DFT-HSE06 run on HfTi2V2N5 in I4/mmm finished: calculated band gap = 0.00 eV
DFT-PBEsol run on (10-10) hexagonal La3RuIn surface in P63/mmc, 19.5 Å film finished: work function = 3.01 eV
DFT-r2SCAN run on cubic BaMnAl3 in Pm-3m finished: lattice constant a = 4.757 Å
HSE12s run on tetragonal Cu9ZnGa2 in P4/mmm, neutral Cu_Ga defect, 48-atom cell finished: density of states within about 0.4 eV of the Fermi level = 0.219 states/eV per atom
DFT (LDA) run on ZrNbMn2 in P4/mmm, (110) surface, 6.5 Å film (remark: doubtful: it includes the strain energy of another functional's geometry) finished: surface energy = 2.79 J/m2
DFT-r2SCAN run on triclinic TiAlV2C4 in P-1, neutral v_C defect (next to 2 Al, 1 Ti and 3 V), 32-atom cell, from the pure elements finished: defect formation energy = -0.32 eV
DFT-PBEsol run on monoclinic SrCaRuCuZn6 in Cm finished: volume = 19.7 Å³/atom
DFT-r2SCAN run on WMn2Si in P4/mmm, As substituting for Si, 1 in 8 finished: lattice constant a = 4.040 Å, lattice constant c = 2.941 Å, mean distance from the doped site to its 8 nearest neighbours = 2.505 Å, change in volume per atom = 0.462 %
EV93 run on orthorhombic Cd6Se4TeS in C222 finished: hole mass (harmonic mean over directions) = 0.319 m_e
vdW-DF3-opt1 run on BiSeBr, atomically thin sheet (remark: doubtful) finished: electron affinity = 4.88 eV
PET-MAD-S 1.6 (machine-learned potential) run on (100) tetragonal FrNaH2 surface in P4/nmm, 4.5 Å film finished: surface energy = 0.15 J/m2
PET-MAD-S 1.6 (machine-learned potential) run on BaCaGe in Pnma finished: energy of formation = -0.73 eV/atom
DFT-PBEsol run on trigonal CdZn3Se2Te2 in P3m1, Al_Cd defect, 1 in 4 finished: substitution energy = 0.30 eV
DFT-r2SCAN run on monoclinic Ba4Ca2SnGeTe8 in C2/m finished: mean electron mass = 0.42 m_e
DFT-PBEsol run on Pd5Au2Te in I4/mmm finished: bulk modulus = 178 GPa
revPBE0 run on monoclinic Ba2LaNbO6 in C2/m, Ag_Nb defect, 1 in 4 (remark: doubtful) finished: calculated widest gap near the Fermi level = 2.676 eV
DFT-HSE06 run on (010) monoclinic YScO4 surface in Cm, 3.5 Å film finished: calculated band gap = 4.19 eV
MACE-MPA-0 (machine-learned potential) run on Mg2Pt5Sb in Pbam, neutral Pt vacancy (site 2 of 3), 32-atom cell, from the pure elements finished: defect formation energy = 0.90 eV
GLLB-SC run on triclinic TlAsS2 in P-1, atomically thin sheet, 1 layer (remark: doubtful) finished: hole mass (harmonic mean over directions) = 2.443 m_e
DFT-r2SCAN run on (010) monoclinic NaO2Br surface in P21/c, 11.3 Å film finished: electron affinity = 2.48 eV
TASK run on tetragonal MnPdNi2 in P4/mmm finished: density of states within about 0.4 eV of the Fermi level = 0.642 states/eV per atom, spin polarisation near the Fermi level = -58.76 %, largest spin moment on one atom = 3.955 μB
DFT-HSE06 run on (001) orthorhombic Pd8CuGe2 surface in Immm, 17.2 Å film finished: density of states within about 0.2 eV of the Fermi level = 0.287 states/eV per atom
DFT-PBEsol run on HfNbAu in P4/nmm, Zr substituting for Hf, 1 in 8 finished: density of states within about 0.4 eV of the Fermi level = 0.762 states/eV per atom
DFT-r2SCAN run on Be4B in P4/nmm, (100) surface, 5.0 Å film finished: work function = 4.73 eV